Computed values

F5 Li2 Mo1 (I4/m) / r2SCAN+U / net magnetic moment 0.00 μB/atom
gallium oxyhydroxide (GaO(OH)) (R3m) / GGA-PBEsol / net magnetic moment 0.00 μB/atom
half-Heusler PrNiBi / r2SCAN+rVV10 (remark: 4f moments left out) / net magnetic moment 0.00 μB/atom
O6 Sn2 Zr1 (P4₂/mnm) / r²SCAN / net magnetic moment 0.00 μB/atom
O2 S1 Zn3 (Cmc2₁) / HSE / net magnetic moment 0.00 μB/atom
Ba1 Cr1 O3 (P4/mmm) / r2SCAN+rVV10 / net magnetic moment 0.00 μB/atom
Li8 S6 Ti1 (P6₃cm) / r²SCAN / net magnetic moment 0.00 μB/atom
As2 Sr2 Zn1 (Pmmn) / r2SCAN+rVV10 / net magnetic moment 0.00 μB/atom
P3 S1 Sn4 (Pm3̄m) / GGA-PBEsol / net magnetic moment 0.00 μB/atom
ordered W₀.₂₅Mo₀.₇₅Te₁.₅Se₀.₅ (P6̄m2) / r2SCAN+D4 / net magnetic moment 0.00 μB/atom
Nb1 O4 W1 (P2₁) / r²SCAN / net magnetic moment 0.00 μB/atom
Janus SnSeS (P3m1) / r2SCAN+rVV10 / net magnetic moment 0.00 μB/atom
Ru1 Th3 (C2/m) / r²SCAN / net magnetic moment 0.00 μB/atom
SrIn (Pm-3m) / GGA-PBEsol / net magnetic moment 0.00 μB/atom
Al2 P4 Zn1 (P2₁/c) / r²SCAN / net magnetic moment 0.00 μB/atom
H1 O6 Ta1 W1 (Cm) / r2SCAN+rVV10 / net magnetic moment 0.00 μB/atom
Au3 Rb2 Te3 (P6̄2m) / r2SCAN+rVV10 / net magnetic moment 0.00 μB/atom
K2 Mg2 O3 (P2₁/c) / r2SCAN+rVV10 / net magnetic moment 0.00 μB/atom
thorium oxytelluride (ThOTe) (P4/nmm) / r2SCAN+rVV10 / net magnetic moment 0.00 μB/atom
As4 Ho3 In1 (Pm3̄m) / r²SCAN (remark: 4f moments left out) / net magnetic moment 0.00 μB/atom
Br6 Cs2 Ge1 Pb1 (P4mm) / r2SCAN+rVV10 / net magnetic moment 0.00 μB/atom
Ag2 Ba1 Ge1 Sn1 (I4mm) / GGA-PBEsol / net magnetic moment 0.00 μB/atom
ordered Cs₀.₅Rb₀.₅ReO₄ (I4̄) / r²SCAN / net magnetic moment 0.00 μB/atom
LiCaCd (Imma) / r²SCAN / net magnetic moment 0.00 μB/atom
ScRuSi (P-62m) / r2SCAN+rVV10 / net magnetic moment 0.00 μB/atom
lithium imide (Li₂NH) (P2₁/m) / r²SCAN / net magnetic moment 0.00 μB/atom
Rh2 Sn1 (Pnma) / r²SCAN (remark: the magnetic order is undecided) / net magnetic moment 0.11 μB/atom
La2 Pb1 Zn5 (Cmcm) / r²SCAN / net magnetic moment 0.00 μB/atom
I5 Li1 Na2 (C2/m) / r2SCAN+rVV10 / net magnetic moment 0.00 μB/atom
alpha-palladium(II) chloride / r2SCAN+rVV10 / net magnetic moment 0.00 μB/atom
H1 La1 Pt2 Zn2 (I4/mmm) / r²SCAN / net magnetic moment 0.00 μB/atom
Ga1 Li4 Zn3 (P4̄m2) / r²SCAN / net magnetic moment 0.00 μB/atom